r2SCAN+rVV10 run on titanium tin sulfide (TiSnS₄) (C2/m) (remark: has imaginary modes; without LO-TO splitting) finished: highest-frequency Γ mode without LO–TO splitting = 359 cm-1
r2SCAN+rVV10 run on C₄H₇ClN₂Na₂O₄S (Imma) (remark: without LO-TO splitting) finished: highest-frequency Γ mode without LO–TO splitting = 3574 cm-1